DFT results

Formula	Method	Spacing [Å]
Cu(111) on MgO(110) (rock salt structure)	r²SCAN+rVV10	2.20